Computed values

When the reaction Zr(CH3CH(CH2)CH3)F3* → Zr(CH3C(CH2)CH3)F3* + H* on Al-terminated D023-ZrAl3(110) is calculated with RPBE//rev-vdW-DF2 (remark: this method puts whole depositions too far uphill), the reaction energy (each species adsorbed separately) is 0.13 eV.
We ran RPBE on BAs (space group F-43m) (uniaxial deformation normal to the (100) planes, Poisson effect suppressed) and found that its true tensile stress (at 1.2% tensile strain) is 3.06 GPa, its true tensile stress (at 3% tensile strain) is 7.45 GPa, its true tensile stress (at 6% tensile strain) is 14.3 GPa, its true tensile stress (at 9% tensile strain) is 20.6 GPa, its true tensile stress (at 12% tensile strain) is 26.2 GPa and its true tensile stress (at 15% tensile strain) is 31.2 GPa.
When H interstitial in amorphous In-Sn-Zn-O (In:Sn:Zn = 3:1:2) (per-site values, averaged) is calculated with HISS (remark: a learned potential made the glass; not checked against measurements), the transition level below conduction band (+1/-1, counting only the hydride at -1) is -0.85 eV.
When a single Hf_Sc defect 4.8 Å beneath the Sc-terminated ScSi(010) surface (axis convention c < a < b) is calculated with rev-vdW-DF2 (remark: run without spin, though it may be magnetic), the height of Hf above the clean surface's top atoms is -4.84 Å, the displacement of Hf from the lattice site is 0.02 Å, the distance from Hf to the nearest Si is 2.72 Å, the distance from Hf to the nearest Sc is 3.29 Å, the Bader charge of Hf is 1.15 e and the largest displacement of a host atom is 0.05 Å.
We ran r²SCAN on ZnTe (F-43m) with Ga on 3.12% of the Zn sites (5.6×10²⁰ cm⁻³) (periodic array of neutral dopants, at the undoped r2SCAN+rVV10 lattice, no spin-orbit coupling) (remark: not checked against measurements; its carriers are neither clearly free nor bound) and found that its energy of the conduction valley at L relative to the band edge (undoped host) is 0.355 eV.
We ran RPBE on r2SCAN geometries on germanium substituting for carbon (GeC) in W2C (tungsten carbide) (space group P-31m) (most stable of the symmetry-inequivalent sites) (remark: not checked against measurements) and found that its solution energy (against bulk Ge and diamond) is 4.70 eV.
We ran HSE on a complex of a missing gallium atom and selenium substituting for arsenic (VGa–SeAs) in zinc-blende GaAs (charge 0, spin 1, about Cs symmetry, nucleus: As with 4 Ga at 2.45 to 2.47 Å, 4.06 Å from the atom with the most spin, mean of 2 alike) (remark: the ground state is unsure; the isotropic part lacks core polarization; in a test radical the isotropic part was over 25% off the all-electron value) and found that its principal ⁷⁵As hyperfine value (smallest in size) is -0.30 MHz, its principal ⁷⁵As hyperfine value (middle in size) is -0.64 MHz and its principal ⁷⁵As hyperfine value (largest in size) is 24.2 MHz.
We ran r²SCAN on a Zn atom (neighbours O at 1.90, 1.95, 1.97 and 2.16 Å; nearest metal Ga at 2.71 Å; 4.21 Å from the defect) at an O vacancy holding one H (charge 0; as H on metal; the missing O was bonded to 3 Ga and 1 Zn; nearest metals Ga at 1.7 Å, Ga at 1.9 Å, Ga at 2.5 Å, Zn at 2.7 Å and Ga at 3.6 Å) in amorphous mixed oxide of indium, gallium and zinc in the atomic proportions 1:4:1 (remark: not checked against measurements; a learned potential made the glass; it may ionize in a larger cell; the isotropic part lacks core polarization; this form is never the stable one in HSE06) and found that its isotropic ⁶⁷Zn hyperfine coupling is 14.1 MHz, its principal ⁶⁷Zn hyperfine value (smallest in size) is 10.5 MHz, its principal ⁶⁷Zn hyperfine value (middle in size) is 12.3 MHz and its principal ⁶⁷Zn hyperfine value (largest in size) is 19.5 MHz.
When the aqueous cleavage of the Ge-Ge bond of Ge(GeH3)3-GeH3 (a cluster model of germanium) by acid hydrolysis with H3O⁺ (3 further explicit waters, etchant at 1 mol/L, direct path with no adduct) is calculated with ωB97M-V/SMD//B3LYP-D4 (remark: this method missed its lab check), the electronic energy of the reactant complex relative to the separated reactants is -31.2 kJ/mol, the electronic energy of the transition state relative to the separated reactants (Ge-O forms, Ge-Ge breaks and 2 H transfers) is 142.0 kJ/mol and the electronic energy of the product complex relative to the separated reactants is -4.3 kJ/mol.
We ran ωB97X-D3(BJ) on gaseous Zr(OMe)4(SMe2) (name: (dimethyl sulfide)tetramethoxozirconium) and found that its shortest Zr-O distance (center to ligand) is 1.935 Å, its longest Zr-O distance (center to ligand) is 1.985 Å, its Zr-S distance is 2.839 Å, its smallest O-Zr-O angle is 98 degrees, its largest O-Zr-O angle is 118 degrees and its smallest O-Zr-S angle is 78 degrees.
When an H atom (of a hydroxyl; nearest O at 1.015 and 1.60 Å; its O has Ga at 1.85 Å (which has 4 O), Zn at 2.20 Å (4 O), In at 2.22 Å (5 O)) at interstitial H (charge +1; as a hydroxyl; nearest metals Ga at 2.5 Å, In at 2.7 Å, Zn at 2.7 Å, Zn at 2.7 Å and Zn at 2.9 Å) in amorphous mixed oxide of indium, gallium and zinc in the atomic proportions 1:1:2 is calculated with r²SCAN (remark: such values missed their lab check, which had only other elements; a learned potential made the glass), the quadrupole coupling C_Q of ²H is 0.162 MHz and the field-gradient asymmetry η is 0.05.
When an isolated Pd adatom on clean m-HfO2(-111) is calculated with rev-vdW-DF2 (remark: the same calculation in r2SCAN+rVV10 missed its lab check on metal adatoms), the adsorption energy from the free atom (negative if bound) is -2.050 eV.
We ran rev-vdW-DF2 with HSE06 band edges on Bi on Te's site in alpha-TeO2 (space group P41212) (with the pure elements as reservoirs) (remark: not checked against measurements) and found that its formation energy with Fermi level in mid gap is -0.78 eV and its most stable charge with Fermi level in mid gap is -1 e.
We ran optB88-vdW//rev-vdW-DF2 on the reaction Ru(EtCp)(dmpd)* → Ru(CH3C(CH)CHC(CH2)CH3)(EtCp)* + H* on Ru(10-15) precovered with 5.9 CO per nm² (1.69 nm² cell, dmpd: 2,4-dimethylpentadienyl) (remark: the same calculation in rev-vdW-DF2 missed its lab check on clean surfaces' barriers; the barrier may be too high, as the path starts above the reactants' lowest state) and found that its activation barrier from the adsorbed reactant is 0.18 eV and its energy of the transition state less that on the clean surface, both relative to the gas is 0.29 eV.
We ran r2SCAN on r2SCAN+rVV10 geometries on one NH3 molecule in Si-rich hydrogenated amorphous silicon nitride (a-SiN:H, 13 at.% H, Si52N56H16 supercell) (guest in the most stable position of one cell, its centre 2.3 Å from the nearest atom of the empty glass, nearest guest–host pair H–H at 1.85 Å) (remark: not checked against measurements; the glass is a bond-switching model; for the intact gas, which may also react with the glass) and found that its solution energy (from the free gas, negative if bound) is -0.27 eV.
We ran HSE on an added F atom (bonded to 1 Si at 1.60 Å; 0.9 Å into the amorphous SiO2 from the Si/SiO2 interface at the channel's lower face) at a Si dangling bond (backed by two Si and one O) with added F (charge 0; 0.2 Å into the amorphous SiO2 from the Si/SiO2 interface at the channel's lower face) in a stack of HfO2/nitrided SiO2 bilayer on a (001)-oriented silicon substrate (remark: one small model of the interface) and found that its intrinsic-atomic-orbital (IAO) charge of F (ground state) is -0.54 e.
When technetium substituting for tin (TcSn) in rutile SnO2 (charge 0, spin 3/2, about D2h symmetry, nucleus: Sn with 6 O at 2.06 to 2.07 Å, 3.71 Å from the atom with the most spin, mean of 4 alike, the higher in isotropic coupling's size of 2 such) is calculated with DD-PBE0 on HSE06 geometries (remark: the isotropic part lacks core polarization), the isotropic ¹¹⁹Sn hyperfine coupling a is -35.2 MHz and the axial ¹¹⁹Sn hyperfine coupling b (A∥ = a + 2b) is -1.43 MHz.
When IrCl3 adsorbed on Ir(111) with a precoverage of 7.8 NH nm⁻² (cell cross-section 1.03 nm^2) is calculated with rev-vdW-DF2 (remark: the layer rearranges into a higher form than its reference, and a lower one may exist; an adsorbed state may be short-lived; the layer has a lower arrangement that the search missed), the shortest bond from adsorbate Ir to surface Ir is 2.46 Å, the shortest bond from adsorbate Cl to surface Ir is 2.48 Å and the longest Ir-Cl bond length within the adsorbate is 2.45 Å.
When the gas-phase ligand exchange TiHBr3 + BH3 → TiH2Br2 + BH2Br is calculated with collision-limit rate theory on CCSD(T)//ωB97X-D3(BJ) (remark: not checked against measurements; no saddle was found, and the real rate may be far lower; the pair may be trapped as a complex), the log10 of an upper bound on the rate constant in cm³ molecule⁻¹ s⁻¹ (100 °C, high-pressure limit) is -24.7, the log10 of an upper bound on the rate constant in cm³ molecule⁻¹ s⁻¹ (200 °C, high-pressure limit) is -21.1, the log10 of an upper bound on the rate constant in cm³ molecule⁻¹ s⁻¹ (300 °C, high-pressure limit) is -18.8 and the log10 of an upper bound on the rate constant in cm³ molecule⁻¹ s⁻¹ (400 °C, high-pressure limit) is -17.1.
When the second transition state in the aqueous cleavage of the Hf-N bond of HfF3-NHHf(OH)3 (a cluster model of the oxidised surface of a nitride of Hf) by F⁻ (3 further explicit waters, etchant at 1 mol/L, a path on which the metal first binds the new group; at this point: Hf-N breaks) is calculated with ωB97M-V/SMD//B3LYP-D4, the Hf-N Wiberg bond order (bond to the leaving group) is 0.07, the intrinsic atomic orbital charge on the central Hf is 1.85 e and the intrinsic atomic orbital charge on the leaving N is -1.00 e.
When an O atom (bonded to 2 In and 1 Ga; 3.77 Å from the defect) at interstitial H (charge +1; as a hydroxyl; nearest metals In at 2.5 Å, In at 2.5 Å, In at 2.7 Å, Zn at 3.0 Å and In at 3.3 Å) in amorphous In-Ga-Zn oxide (In:Ga:Zn = 2:1:2) is calculated with HSE06 on r2SCAN geometries (remark: such values missed their lab check; a learned potential made the glass), the quadrupole coupling C_Q of ¹⁷O is 4.88 MHz.
We ran ωB97X-D3(BJ) on the prereaction complex for the ligand exchange CuI(g) + TiCl4(g) → CuCl(g) + TiCl3I(g) (2S+1 = 1) and found that its entropy at 298 K and 1 bar relative to the separated reactants is -136.0 J/(mol K), its Cu-Ti distance (additional bond between the two reactants) is 2.76 Å, its Cu-Ti Mayer bond order (additional bond between the two reactants) is 0.19 and its total Hirshfeld charge on the first reactant's atoms is -0.09 e.
We ran RPBE//rev-vdW-DF2 on I loss from AlI3* to give AlI2* and I* on the Al-terminated (110) facet of Al3Ta already carrying 7.2 Br adatoms per nm² (cell cross-section 1.4 nm^2) (remark: the layer has a lower arrangement that the search missed; the surface itself rearranges; counts from the reactant's rearranged layer; may include a further rebuilding of the surface; any barrier to entering the layer is left out) and found that its energy of the transition state relative to the gas-phase reactant is 0.85 eV.
We ran r2SCAN+rVV10 on the etch step (*NH)Si(CH3)3 + H2O(g) → *NH2 + Si(CH3)3(OH)(g) (H2O breaking the last Si-N back bond) on hydroxylated α-cristobalite SiO2(101) (4.9 OH/nm², single silanols) (supercell cross-section 1.63 nm²) (remark: so low a frequency is only rough) and found that its lower bound on the transition state's imaginary frequency is 91 cm-1.
When an interstitial Fe atom in OSG (SiCOH) with two methyl groups per three Si atoms (q = -1, ensemble mean over amorphous models, lowest-energy site in each) is calculated with r²SCAN (remark: this method missed its lab check; the glass is a bond-switching model), the distance from Fe to its nearest atom is 1.74 Å.
When Si on Ga's site with added H near the interface of Al2O3 on cation-terminated In0.5Ga0.5As(001) (3.7 Å inside In0.5Ga0.5As from interface 1, the cation-terminated top In0.5Ga0.5As (001) surface capped by Al2O3) is calculated with TASK (remark: one site in one model; shallow levels aren't counted; the passivant doesn't stay bonded at the defect; includes a wider rearrangement of the stack), the stable charge with the Fermi level at the VBM of In0.5Ga0.5As is 2 e and the stable charge with the Fermi level at the CBM of In0.5Ga0.5As is 0.00 e.
When gaseous ZnEt2(thf) (name: diethyl(tetrahydrofuran)zinc) is calculated with binary-encounter-Bethe (BEB) theory on Hartree-Fock orbitals with an ωB97M-V threshold (remark: this method missed its lab check), the peak total electron-impact ionization cross section is 25.4 Å².
We ran HSE06 ΔSCF on r2SCAN+rVV10 geometries on a C atom (in C9H24N3Zr; bonded to 2 H, N and C; one of 3 alike) of the adsorbed product of the step O-H* + Zr(NEtMe)4 → O-Zr(NEtMe)3* + HNEtMe on amorphous Ta2O5 surface with OH at an areal density of 4.7 nm⁻² (θ = 0.79 nm⁻²) (remark: not checked against measurements; one small patch, and a learned potential made the glass; the surface is metastable, as it has a lower form; the product may have lower forms) and found that its core-level C 1s binding-energy shift (relative to C bonded to 2 H, N and C in gaseous Zr(NEtMe)4) is -0.71 eV.
When one impact of a neutral 75 eV Ar atom on adsorbate-free W(110) (perpendicular incidence, impact site 0.1 Å from the centre of the largest hollow among the top atoms, path missing one top W by 1.57 Å and another top W by 1.73 Å, slab temperature 0 K) is calculated with r2SCAN molecular dynamics (remark: not checked against measurements; an atom ended towards the impact's periodic image; a longer run might end differently; one trajectory, not a mean), the number of the slab's bonds left broken (between the atoms that remain, after relaxing) is 27 and the number of new bonds in the slab (between the atoms that remain, after relaxing) is 22.
When a surface Ga atom (bonded to 3 N, and to F of the adsorbate; 0.1 Å below the adsorbate-free surface's top heavy atom; Ga-N 1.89 to 1.99 Å, Ga-adsorbate F 1.92 Å) beside intact adsorbed WF6 on clean GaN(10-10) (θ = 1.01 nm⁻²) is calculated with HSE06 ΔSCF on r2SCAN+rVV10 geometries (remark: its lab check passed, but had no case like this; partly dissociated, with a bond stretched by over 18%), the core-level Ga 2p3/2 binding-energy shift (relative to the substrate's own line) is 1.32 eV.
We ran r2SCAN ΔSCF on r2SCAN+rVV10 geometries on a C atom (in a molecule with no bond to the surface; bonded to 3 H and C; one of 2 alike) of intact adsorbed SiMe3(NEt2) on amorphous Al2O3 surface with OH at an areal density of 7.2 nm⁻² (θ = 0.90 nm⁻²) (remark: its lab check passed, but had no case like this; one small patch, and a learned potential made the glass; the surface is metastable, as it has a lower form) and found that its core-level C 1s binding energy (from the vacuum level of the adsorbate-free surface, calibrated to one measured line) is 289.80 eV.
When the H2PO4⁻-induced splitting of the Si–N bond of the water-solvated silicon nitride cluster Si(NH2)(OH)2-N(SiH3)2 (3 added explicit waters, c(etchant) = 1 mol/L, along the associative path) is calculated with PBE0-D3(BJ)/SMD//B3LYP-D4 (remark: this method missed its lab check; the change with temperature is unreliable; probably overstates the barrier, as another protonated group would leave first; ωB97M-V's Si-N barriers are far below those from measured etch rates), the log10 of the Eyring rate per bond in s⁻¹ (80 °C, 1 mol/L of etchant) is 7.4 and the log10 of the Eyring rate per bond in s⁻¹ (160 °C, 1 mol/L of etchant) is 6.9.